Task: estimate the r2SCAN result for V4SnGeC2 (space group P-6m2).
Answer: interband ε2 (3 eV) 14 and interband ε2 (5 eV) 15

Task: estimate the r2SCAN result for Fe5Ir (space group #65).
Answer: interband ε2 (3 eV) 17 and interband ε2 (5 eV) 6.9

Q: What does r2SCAN give for TaWZn4 (space group #216)?
A: The interband ε2 (0.5 eV) is 49, the interband ε2 (0.75 eV) is 26, the interband ε2 (1 eV) is 21, the interband ε2 (1.25 eV) is 32, the interband ε2 (1.5 eV) is 26 and the interband ε2 (2 eV) is 19.

Task: estimate the r2SCAN result for Sc2TaRu3 (space group #65).
Answer: interband ε2 (3 eV) 20 and interband ε2 (5 eV) 15

Q: What does r2SCAN give for Zr5Ga2Bi (space group #140)?
A: The interband ε2 (0.5 eV) is 70, the interband ε2 (0.75 eV) is 42, the interband ε2 (1 eV) is 24, the interband ε2 (1.25 eV) is 19, the interband ε2 (1.5 eV) is 17 and the interband ε2 (2 eV) is 14.

Task: estimate the r2SCAN result for La2Rh4Ge3Bi (space group #115).
Answer: interband ε2 (0.5 eV) 48, interband ε2 (0.75 eV) 35, interband ε2 (1 eV) 36, interband ε2 (1.25 eV) 36, interband ε2 (1.5 eV) 22 and interband ε2 (2 eV) 13

Q: What does r2SCAN give for Zr2Be17 (space group R-3m)?
A: The interband ε2 (0.5 eV) is 51, the interband ε2 (0.75 eV) is 33, the interband ε2 (1 eV) is 27, the interband ε2 (1.25 eV) is 26, the interband ε2 (1.5 eV) is 23 and the interband ε2 (2 eV) is 19.

Task: estimate the r2SCAN result for Y6PSe2S3 (space group #12).
Answer: interband ε2 (3 eV) 1.8 and interband ε2 (5 eV) 5.7

Task: estimate the r2SCAN result for Sr2AuIn2 (space group #38).
Answer: interband ε2 (0.5 eV) 55, interband ε2 (0.75 eV) 43, interband ε2 (1 eV) 41, interband ε2 (1.25 eV) 21, interband ε2 (1.5 eV) 12 and interband ε2 (2 eV) 7.2

Q: What does r2SCAN give for Ti4RhIr (space group #123)?
A: The interband ε2 (3 eV) is 16 and the interband ε2 (5 eV) is 12.

Task: estimate the r2SCAN result for SrAu2In (space group P63/mmc).
Answer: interband ε2 (0.5 eV) 59, interband ε2 (0.75 eV) 38, interband ε2 (1 eV) 21, interband ε2 (1.25 eV) 15, interband ε2 (1.5 eV) 11 and interband ε2 (2 eV) 6.3

Task: estimate the r2SCAN result for CaMgAu2Zn2 (space group #164).
Answer: interband ε2 (3 eV) 12 and interband ε2 (5 eV) 5.0